{"formula": "TiSi(101)/Si(001) interface with Sn substituted for Si", "case": "areal density 1.69 × 10¹⁴ cm⁻²", "xc": "hybrid DFT (HSE06)", "remark": "an idealized interface; the same calculation in r2SCAN failed its lab check", "n-type SBH [eV]": 0.55, "Schottky barrier height to p-type material, φ_Bp [eV]": 0.61}
{"formula": "NbAu2 on a CdS (0001) substrate", "xc": "r²SCAN with HSE06 band edges", "remark": "this method failed its lab check", "n-type Schottky barrier height [eV]": -0.23, "p-type Schottky barrier height [eV]": 2.39}
{"formula": "Sc (0001)/CaMoO4 (112) (scheelite structure)", "xc": "r²SCAN+rVV10 with HSE06 band edges", "remark": "the interface didn't stay intact", "n-type Schottky barrier height [eV]": 0.69}
{"formula": "NiP on a c-BN (001) substrate", "xc": "r²SCAN with HSE06 band edges", "remark": "this method failed its lab check", "n-type Schottky barrier height [eV]": 3.02, "p-type Schottky barrier height [eV]": 2.77}
{"formula": "Fd-3m MgCu2(110) on R-3m SrCN2(01-12)", "xc": "r²SCAN+rVV10 with HSE06 band edges", "remark": "this method failed a lab check: a barrier's change between two metals on one substrate", "n-type Schottky barrier height [eV]": 1.61, "p-type Schottky barrier height [eV]": 2.80}
{"formula": "La2BiO2 (103) (I4/mmm)/MgF2 (100) (P42/mnm) interface", "xc": "r²SCAN+rVV10 with HSE06 band edges", "remark": "this method failed a lab check: a barrier's change between two metals on one substrate", "n-type Schottky barrier height [eV]": 2.68, "p-type Schottky barrier height [eV]": 6.95}
{"formula": "Mg on an InAlAs2 (110) substrate", "xc": "r²SCAN with HSE06 band edges", "remark": "this method failed a lab check: a barrier's change between two contacts on one III–V crystal; this method failed a lab check: a barrier's change between two nitrides or other such compounds on Si or Ge", "n-type Schottky barrier height [eV]": 0.27, "p-type Schottky barrier height [eV]": 1.09}
{"formula": "Au (111)/TiO2 (101) (rutile structure)", "xc": "r²SCAN+rVV10 with HSE06 band edges", "n-type Schottky barrier height [eV]": 0.72, "expt.": "Au on TiO2: Schottky barrier for electrons = 0.95 eV (298 K, 35 nm sputtered Au, in air, barrier raised by adsorbed oxygen, current-voltage)"}